Formula & Symmetry & Case & Theory & Conduction band minimum below the vacuum level [eV] \\
\hline
Ba3HfSn2O9 & P-3m1 & (10-10) surface, ending in half a plane of O over BaSnO, 2 O and BaHfO, from the bulk band edges & r²SCAN & 3.0 \\
LaMn$_{3}$Cr$_{4}$O$_{12}$ & Im$\bar{3}$ & (110) face, outermost layer 2 O, subsurface Mn$_{2}$Cr$_{2}$O$_{2}$, from the bulk band edges & r2SCAN+U & 4.3 \\